Simulation summary

An N atom (bonded to 3 C, and to Si of the surface) of intact adsorbed NMe3 on amorphous SiO2 surface with F at an areal density of 4.1 atoms/nm² (coverage = 0.69/nm2) was studied in PBEsol ΔSCF on r2SCAN+rVV10 geometries (remark: not checked against measurements; one small patch, and a learned potential made the glass; the surface is metastable, as it has a lower form), where its core-level N 1s binding-energy shift (relative to N bonded to 3 C in gaseous NMe3) equals 1.92 eV.